Computed values

* KCuCl2 [R-3m]: r²SCAN length of lattice vector a 4.774 Å, unit-cell parameter c 21.49 Å, theoretical density 2.038 g/cm³, average nearest-neighbor distance ⟨dNN⟩ 2.352 Å, shortest Cu nearest-neighbour distance 2.092 Å, longest Cu bond length in the first coordination shell 2.092 Å
* rhombohedral AsPSnZn [R3m]: r²SCAN (remark: doubtful: the gap is so narrow that the bands may be inverted) electron band mass 0.05 m₀
* tetragonal NiTa [P4/nmm], +0.75% biaxial strain in the (001) plane: r²SCAN lowest optical phonon frequency at Γ (imaginary shown as negative) 141.0 cm-1
* cubic GaLi3 [Fm-3m]: GGA-PBEsol volume per atom 15.5 Å³ per atom
* WCu2Ni [I4/mmm]: r²SCAN (remark: without LO-TO splitting) highest-frequency Γ mode without LO–TO splitting 265 cm-1
* Fr2ZnF5 [P4/mmm], +2% uniaxial strain along [110], other dimensions held: PET-MAD-S 1.6 (machine-learned potential) (remark: without LO-TO splitting) highest-frequency Γ mode without LO–TO splitting 370 cm-1
* trigonal CuGa3Ni2 [P-3m1], on the lattice of Ni2CuAl3: LDA density of states within about 0.2 eV of the Fermi energy 0.285 states/eV per atom
* tetragonal AuInS2 [P42/m]: HSE calculated Eg^dir 4.022 eV
* Au3NbTe4 [P-43m]: TM (remark: doubtful) electron band mass 1.15 m₀
* monoclinic GeO7Sc2Ti [Cm]: LDA E_form -3.27 eV atom⁻¹
* tetragonal Al3CW8 [P422]: BEEF-vdW volume per atom 14.6 Å³ per atom
* monoclinic GaGd3O6 [Cm]: HSE calculated band gap 4.18 eV
* Nb4Ni4SiGe3 [I4mm]: HSE volume per atom 13.9 Å³ per atom
* tetragonal Al4FeRu3 [P4/mmm]: HSE density of states within about 0.2 eV of the Fermi energy 0.313 states/eV per atom, spin polarization near the Fermi level -14.77 %, GH 91.87 GPa, isotropic Young's modulus in the Voigt–Reuss–Hill (VRH) scheme 216.6 GPa, C11 208.5 GPa, C12 4.24 GPa
* tetragonal AlNaTe2 [I-42d]: MS2 (remark: doubtful: it includes the strain energy of another functional's geometry) E_form -0.74 eV atom⁻¹
* orthorhombic CrMoNb [Imma]: LDA E_form 0.08 eV atom⁻¹